Formula  Symmetry  Theory  Real dielectric function ε_1(633 nm)  ε_2 at 633 nm
Ca2LaBiN  P4/mmm  r2SCAN+rVV10  5.5  2.4
Y3Zn2Al4  C2/m  DFT-r2SCAN  0.80  13
Ca₂Rh₄Ga₃Ge  P4̄m2  DFT-r2SCAN  -5.8  19
Cu3Ge  Pm-3m  DFT-r2SCAN  -18  5.0
Mg₂IrSn₂  C2/m  DFT-r2SCAN  -1.2  11
cubic palladium diselenide  -  DFT-r2SCAN  2.4  10
Li₅Au₆Sn  Immm  DFT-r2SCAN  -20  20
Mg₂NbRh₂  Cmmm  DFT-r2SCAN  -6.5  26
Ti6IrTe2  P-62m  DFT-r2SCAN  -2.6  24
Ca2Rh4Sn3  Cmce  DFT-r2SCAN  -6.2  17
Rh₈Zn₅B₄  Cmmm  DFT-r2SCAN  1.1  18
SrGa₂H₂  P3̄m1  DFT-r2SCAN  9.4  12
Rh₂AuSn₄  R3̄m  DFT-r2SCAN  -0.70  16
ZnInAl  P21/m  DFT-r2SCAN  -33  36
Sr₂Ag₃Ga  Fmmm  DFT-r2SCAN  -12  9.3
Sr₃In₈Ge₃  Immm  DFT-r2SCAN  -9.6  27
BaMg4Zn9  I4/mcm  DFT-r2SCAN  -12  28
CaIrPtSi2  I-4m2  DFT-r2SCAN  -2.7  18
BaPb₂Sb₂  R3̄m  r2SCAN+rVV10  22  19
BaPd₂In  Pmmn  DFT-r2SCAN  -5.7  10
Ti₃Ta₂Ge₃  P6₃/mcm  DFT-r2SCAN  -0.60  20
GdRu₂Si₂  I4/mmm  DFT-r2SCAN  4.8  16
Ni₂Au₂In  Imma  DFT-r2SCAN  -4.0  17
MoIr2Zn  P4/mmm  DFT-r2SCAN  -3.5  37